First-principles data

amorphous In-Ga-Zn-O (In:Ga:Zn = 5:1:6), O atom (bonded to 1 In and 3 Zn; 2.78 Å from the defect) at an O vacancy with one H 2.0 Å away (charge -1; as H on metal; the missing O was bonded to 1 In, 1 Ga and 1 Zn; the metals nearest to the vacant site are Zn at 1.6 Å, Ga at 1.7 Å, In at 2.3 Å, Zn at 3.4 Å and In at 3.4 Å) by r²SCAN (remark: such values missed their lab check; a learned potential made the glass; it may ionize in a larger cell; metals trap two of the electrons, and in HSE06 such forms are almost never as stable as charge +1) => quadrupole coupling C_Q of ¹⁷O 1.98 MHz, field-gradient asymmetry η 0.42
amorphous In-Ga mixed oxide with a molar In-to-Ga ratio of 1:2, O atom (bonded to 2 In and 1 Ga; 2.93 Å from the defect) at an O vacancy holding one H (charge +1; as H on metal; the missing O was bonded to 2 In and 1 Ga; nearest metals Ga at 1.9 Å, In at 2.7 Å, Ga at 3.0 Å, Ga at 3.2 Å and In at 3.2 Å) by HSE06 on r²SCAN geometries (remark: such values missed their lab check; a learned potential made the glass) => quadrupole coupling C_Q of ¹⁷O 6.20 MHz
amorphous In-Ga-Zn-O (In:Ga:Zn = 3:2:1), O atom (bonded to 4 In; to 3 In without the defect; 3.58 Å from the defect) at an O vacancy (charge +2; the missing O was bonded to 2 In, 1 Ga and 1 Zn; nearest metals Ga at 2.0 Å, In at 2.1 Å, Zn at 2.2 Å, In at 2.2 Å and In at 3.4 Å) by LAK on r²SCAN geometries (remark: such values missed their lab check; a learned potential made the glass) => quadrupole coupling C_Q of ¹⁷O 1.97 MHz
amorphous In-Zn mixed oxide with a molar In-to-Zn ratio of 2:1, O atom (bonded to 3 In and 1 Zn at 1.98 to 2.30 Å) (the lower in coupling of 2 such), quenched, defect-free, sample ID 6 by LAK on r²SCAN geometries (remark: such values missed their lab check; a learned potential made the glass) => quadrupole coupling C_Q of ¹⁷O 1.50 MHz
amorphous In-Zn mixed oxide with a molar In-to-Zn ratio of 1:5, O atom (bonded to 1 In and 3 Zn at 1.97 to 2.11 Å), quenched, defect-free, sample ID 4 by LAK on r²SCAN geometries (remark: such values missed their lab check; a learned potential made the glass) => quadrupole coupling C_Q of ¹⁷O 3.04 MHz
amorphous InGaZnO4 of low density (5.53 g/cm³), O atom (bonded to 1 In, 1 Ga and 1 Zn; 2.50 Å from the defect) at an O vacancy with one H 2.7 Å away (charge -1; as H on metal; the missing O was bonded to 2 In and 1 Zn; the metals nearest to the vacant site are Zn at 1.7 Å, In at 1.7 Å, In at 2.3 Å, Zn at 3.2 Å and In at 3.3 Å) by r²SCAN (remark: such values missed their lab check; a learned potential made the glass; metals trap two of the electrons, and in HSE06 such forms are almost never as stable as charge +1) => quadrupole coupling C_Q of ¹⁷O 5.54 MHz, field-gradient asymmetry η 0.39
amorphous In-Ga-Zn-O (In:Ga:Zn = 1:3:6), O atom (bonded to 4 Zn at 1.97 to 2.00 Å), quenched, defect-free, sample ID 7 by LAK on r²SCAN geometries (remark: such values missed their lab check; a learned potential made the glass) => quadrupole coupling C_Q of ¹⁷O 1.62 MHz
amorphous In-Ga-Zn oxide (In:Ga:Zn = 2:3:1), O atom (bonded to 1 In, 1 Ga and 2 Zn; 3.47 Å from the defect) at an O vacancy (charge +2; the missing O was bonded to 1 In, 2 Ga and 1 Zn; nearest metals Zn at 2.2 Å, Ga at 2.3 Å, Ga at 2.3 Å, In at 2.5 Å and Ga at 3.3 Å) by LAK on r²SCAN geometries (remark: such values missed their lab check; a learned potential made the glass; includes a lasting rearrangement of the glass) => quadrupole coupling C_Q of ¹⁷O -1.70 MHz
amorphous In-Ga mixed oxide with a molar In-to-Ga ratio of 1:1, O atom (bonded to 3 In; 3.13 Å from the defect) at interstitial H (charge +1; as a hydroxyl; nearest metals Ga at 2.3 Å, Ga at 2.4 Å, Ga at 2.7 Å, Ga at 2.8 Å and In at 2.9 Å) by r²SCAN (remark: such values missed their lab check; a learned potential made the glass) => quadrupole coupling C_Q of ¹⁷O 6.03 MHz, field-gradient asymmetry η 0.46
amorphous Ga-Zn mixed oxide with a molar Ga-to-Zn ratio of 5:1, O atom (bonded to 3 Ga; 3.65 Å from the defect) at interstitial H (charge -1; as a hydroxyl; nearest metals Ga at 2.2 Å, Zn at 2.5 Å, Ga at 2.5 Å, Ga at 2.7 Å and Ga at 3.1 Å) by r²SCAN (remark: such values missed their lab check; a learned potential made the glass; metals trap two of the electrons; includes a lasting rearrangement of the glass) => quadrupole coupling C_Q of ¹⁷O 3.70 MHz, field-gradient asymmetry η 0.54
amorphous Ga2O3, O atom (bonded to 3 Ga; 2.85 Å from the defect) at interstitial H (charge +1; as a hydroxyl; nearest metals Ga at 2.3 Å, Ga at 2.3 Å, Ga at 2.5 Å, Ga at 2.5 Å and Ga at 3.1 Å) by r²SCAN (remark: such values missed their lab check; a learned potential made the glass) => quadrupole coupling C_Q of ¹⁷O -4.22 MHz, field-gradient asymmetry η 0.86
amorphous Ga-Zn oxide (Ga:Zn = 1:1), O atom (bonded to 2 Ga and 1 Zn; 3.05 Å from the defect) at an O vacancy (charge 0; the missing O was bonded to 1 Ga and 3 Zn; nearest metals Zn at 1.6 Å, Zn at 1.6 Å, Zn at 1.9 Å, Ga at 2.2 Å and Ga at 3.2 Å) by LAK on r²SCAN geometries (remark: such values missed their lab check; a learned potential made the glass) => quadrupole coupling C_Q of ¹⁷O 4.69 MHz
amorphous In-Ga-Zn-O (In:Ga:Zn = 4:2:3), O atom (bonded to 3 In and 1 Zn; 2.93 Å from the defect) at an O vacancy (charge +2; the missing O was bonded to 4 In; nearest metals In at 2.3 Å, In at 2.5 Å, In at 2.6 Å, Zn at 3.2 Å and In at 3.4 Å) by LAK on r²SCAN geometries (remark: such values missed their lab check; a learned potential made the glass) => quadrupole coupling C_Q of ¹⁷O 2.82 MHz
amorphous In-Ga-Zn-O (In:Ga:Zn = 1:4:1), O atom (bonded to 4 Ga at 1.86 to 2.27 Å), quenched, defect-free, sample ID 4 by r²SCAN with semicore states (remark: such values missed their lab check; a learned potential made the glass) => quadrupole coupling C_Q of ¹⁷O -3.49 MHz
amorphous In-Ga oxide (In:Ga = 1:5), O atom (bonded to 1 In and 2 Ga; 3.13 Å from the defect) at an O vacancy holding two H (charge 0; as two H on metals; the missing O was bonded to 1 In and 2 Ga; nearest metals Ga at 1.6 Å, Ga at 2.1 Å, In at 2.4 Å, Ga at 3.2 Å and Ga at 3.6 Å) by r²SCAN (remark: such values missed their lab check; a learned potential made the glass) => quadrupole coupling C_Q of ¹⁷O 4.39 MHz, field-gradient asymmetry η 0.83
amorphous In-Ga-Zn-O (In:Ga:Zn = 5:1:3), O atom (bonded to 2 In and 2 Zn; 3.40 Å from the defect) at interstitial H (charge -1; as H on metal; nearest metals Zn at 1.7 Å, In at 1.9 Å, Zn at 2.6 Å, In at 3.2 Å and In at 3.3 Å) by r²SCAN (remark: such values missed their lab check; a learned potential made the glass; usually not the lowest form at this charge; includes a lasting rearrangement of the glass) => quadrupole coupling C_Q of ¹⁷O -2.24 MHz, field-gradient asymmetry η 0.28